Calculated properties

With r²SCAN ΔSCF on r²SCAN+rVV10 geometries, we obtain for a surface W atom (bonded to 10 W, and to As of the adsorbate; 0.1 Å above the adsorbate-free surface's top heavy atom) beside reacted AsH3 (split into As (on W) and 3 × H (on W)) on bare W(110) (coverage 0.88 per nm²) (remark: its lab check passed, but had no case like this; other products may be lower) a BE(W 4f7/2) relative to the Fermi edge with single-line experimental calibration of 31.26 eV, a XPS chemical shift of W 4f7/2 from the substrate component of -0.13 eV, an initial-state W 4f7/2 chemical shift referenced to the substrate signal of 0.04 eV and a final-state contribution to the W 4f7/2 core-level shift relative to the substrate peak of -0.17 eV.